{"formula": "Ta7Co6", "sg": "R-3m", "case": "+0.75% shear strain between [0001] and [11-20]", "xc": "SevenNet-0 (machine-learned potential)", "energy relative to the unstrained cell [meV/atom]": 0.047, "shear stress [GPa]": 0.140}
{"formula": "Ga5AlN6", "sg": "P3m1, trigonal", "case": "-1% [11-20] uniaxial strain", "xc": "GFN1-xTB (tight binding)", "energy relative to the unstrained cell [meV/atom]": 0.588, "uniaxial stress, positive in tension [GPa]": -1.468}
{"formula": "ZrTi3O8", "sg": "Immm", "case": "+2% biaxial strain in the (001) plane", "xc": "rigid-ion Morse (force field)", "energy relative to the unstrained cell [meV/atom]": 14.85, "mean in-plane stress, positive in tension [GPa]": 10.30}
{"formula": "Cu3Sn", "sg": "P63/mmc", "case": "-3% biaxial strain in the (0001) plane", "xc": "DFT (LDA)", "remark": "doubtful", "energy relative to the unstrained cell [meV/atom]": 16.30}
{"formula": "In4S3Te3", "sg": "C2/m, monoclinic", "case": "+2% isotropic strain within the (100) plane", "xc": "rVV10", "energy relative to the unstrained cell [meV/atom]": 4.671, "mean in-plane stress, positive in tension [GPa]": 1.255}
{"formula": "Ca4ZnO5", "sg": "I4/mmm, tetragonal", "case": "+1.5% [001] uniaxial strain", "xc": "PET-MAD-S 1.6+D3(BJ) (machine-learned potential)", "energy relative to the unstrained cell [meV/atom]": 1.819, "uniaxial stress, positive in tension [GPa]": 2.934}
{"formula": "InGaS2", "case": "sheet, +1% biaxial strain in its plane", "xc": "DFT-PBEsol", "energy relative to the unstrained cell [meV/atom]": 1.336, "mean in-plane stress, positive in tension [N/m]": 0.895}
{"formula": "Ti2Ni2GeSi3", "sg": "Pm, monoclinic", "case": "+1% [100] uniaxial strain", "xc": "MACE-MPA-0 (machine-learned potential)", "energy relative to the unstrained cell [meV/atom]": 0.532, "uniaxial stress, positive in tension [GPa]": 1.226}
{"formula": "Y3GeN3O2", "sg": "Fmm2, orthorhombic", "case": "+0.75% isotropic strain within the (001) plane", "xc": "CHGNet 0.3.0 (machine-learned potential)", "energy relative to the unstrained cell [meV/atom]": 0.831, "mean in-plane stress, positive in tension [GPa]": 1.394}
{"formula": "chalcopyrite cadmium germanium diphosphide", "sg": "I-42d, tetragonal", "case": "uniaxially strained by +1.5% along [100], zero transverse strain", "xc": "DFT (r2SCAN)", "energy relative to the unstrained cell [meV/atom]": 1.646, "uniaxial stress, positive in tension [GPa]": 1.659}
{"formula": "Hf2ZrCr2N5", "sg": "R3m, rhombohedral", "case": "+0.5% isotropic strain within the (0001) plane", "xc": "MACE-MPA-0 (machine-learned potential)", "energy relative to the unstrained cell [meV/atom]": 0.681, "mean in-plane stress, positive in tension [GPa]": 2.055}
{"formula": "spinel CdIn2O4", "sg": "Fd-3m", "case": "+0.8% biaxial strain in the (001) plane", "xc": "DFT-PBE", "energy relative to the unstrained cell [meV/atom]": 0.677, "mean in-plane stress, positive in tension [GPa]": 1.050}
{"formula": "TiTaCu6", "sg": "Pmm2, orthorhombic", "case": "applied [100]–[001] shear of +3.6%", "xc": "EAM (force field)", "remark": "doubtful: it relaxed to a cell whose proportions differ from the given one's by over 8%", "energy relative to the unstrained cell [meV/atom]": 1.514, "shear stress [GPa]": 1.040}
{"formula": "ScInGaAlO6", "sg": "R3", "case": "-1.5% biaxial strain in the (0001) plane", "xc": "MACE-MPA-0 (machine-learned potential)", "energy relative to the unstrained cell [meV/atom]": 5.906, "mean in-plane stress, positive in tension [GPa]": -5.869}
{"formula": "Ge5SiN8", "sg": "R-3m, rhombohedral", "case": "-1.5% isotropic strain within the (0001) plane", "xc": "DFT-PBE", "remark": "doubtful", "energy relative to the unstrained cell [meV/atom]": 9.168}
{"formula": "ZnSn2GeO4", "sg": "Cm, monoclinic", "case": "-2.4% isotropic strain within the (100) plane", "xc": "MACE-MPA-0 (machine-learned potential)", "energy relative to the unstrained cell [meV/atom]": 8.669, "mean in-plane stress, positive in tension [GPa]": -3.596}
{"formula": "Ga2AlSbAs2", "sg": "P3m1, trigonal", "case": "-2% [11-20] uniaxial strain", "xc": "PET-OMat-S+D3(BJ) (machine-learned potential)", "energy relative to the unstrained cell [meV/atom]": 2.928, "uniaxial stress, positive in tension [GPa]": -1.855}
{"formula": "cesium thallium trichloride (CsTlCl3)", "sg": "Fm-3m, cubic", "case": "-3% isotropic strain within the (001) plane", "xc": "SevenNet-l3i5 (machine-learned potential)", "energy relative to the unstrained cell [meV/atom]": 9.037, "mean in-plane stress, positive in tension [GPa]": -1.435}
{"formula": "Cu2TlInSe4", "sg": "I-4", "case": "+1.2% uniaxial strain along [001]", "xc": "PET-OMAD-S (machine-learned potential)", "energy relative to the unstrained cell [meV/atom]": 0.319, "uniaxial stress, positive in tension [GPa]": 0.362}
{"formula": "MgSiN2", "sg": "R3m", "case": "+1.5% biaxial strain in the (0001) plane", "xc": "DFT (LDA)", "energy relative to the unstrained cell [meV/atom]": 5.816, "mean in-plane stress, positive in tension [GPa]": 5.858}
{"formula": "W2SeTe3", "sg": "P3m1, trigonal", "case": "+2.4% isotropic strain within the (0001) plane", "xc": "rVV10", "energy relative to the unstrained cell [meV/atom]": 13.29, "mean in-plane stress, positive in tension [GPa]": 3.398}
{"formula": "IrMoO5", "sg": "Amm2, orthorhombic", "case": "-2.4% (001) biaxial strain, out-of-plane dimension fixed", "xc": "PET-OMat-S (machine-learned potential)", "energy relative to the unstrained cell [meV/atom]": 27.37, "mean in-plane stress, positive in tension [GPa]": -14.64}
{"formula": "CaSrO4", "sg": "I422, tetragonal", "case": "+3% [001] uniaxial strain", "xc": "vdW-DF2", "energy relative to the unstrained cell [meV/atom]": 8.019, "uniaxial stress, positive in tension [GPa]": 6.227}
{"formula": "SnSiO4", "sg": "Cmmm", "case": "+5.4% shear strain between [100] and [001]", "xc": "DFT-PBEsol", "energy relative to the unstrained cell [meV/atom]": 18.45, "shear stress [GPa]": 10.98}
{"formula": "BiSb3Se3Te3", "sg": "R3m, rhombohedral", "case": "-0.75% isotropic strain within the (001) plane", "xc": "r2SCAN+D3(BJ)", "energy relative to the unstrained cell [meV/atom]": 0.933, "mean in-plane stress, positive in tension [GPa]": -0.651}
{"formula": "Ba3Ti2SnO9", "sg": "Cmmm", "case": "+2.25% shear strain between [010] and [100]", "xc": "DFT-PBE", "energy relative to the unstrained cell [meV/atom]": 1.855, "shear stress [GPa]": 1.973}
{"formula": "Ga3AlSb4", "sg": "Amm2, orthorhombic", "case": "+2% [010] uniaxial strain", "xc": "DFT (LDA)", "energy relative to the unstrained cell [meV/atom]": 2.748, "uniaxial stress, positive in tension [GPa]": 1.589}
{"formula": "MgZn3O4", "sg": "Pm, monoclinic", "case": "applied [001]–[100] shear of +0.75%", "xc": "rigid-ion Morse (force field)", "energy relative to the unstrained cell [meV/atom]": 0.086, "shear stress [GPa]": 0.315}
{"formula": "HfSn2S5Se", "case": "2D sheet, ε_biax = -2.4% in plane", "xc": "DFT-PBEsol", "energy relative to the unstrained cell [meV/atom]": 13.32, "mean in-plane stress, positive in tension [N/m]": -2.373}
{"formula": "ScCu2InO4", "sg": "P-3m1, trigonal", "case": "+2% (0001) biaxial strain, out-of-plane dimension fixed", "xc": "DFT (LDA)", "energy relative to the unstrained cell [meV/atom]": 8.330, "mean in-plane stress, positive in tension [GPa]": 5.387}
{"formula": "chalcopyrite silver aluminum ditelluride", "case": "+3% [100] uniaxial strain", "xc": "PET-OMAD-S (machine-learned potential)", "energy relative to the unstrained cell [meV/atom]": 2.465, "uniaxial stress, positive in tension [GPa]": 0.892}
{"formula": "Ti3MoAl8", "sg": "Imm2", "case": "+1.5% biaxial strain in the (001) plane", "xc": "MACE-MPA-0 (machine-learned potential)", "energy relative to the unstrained cell [meV/atom]": 4.015, "mean in-plane stress, positive in tension [GPa]": 2.632}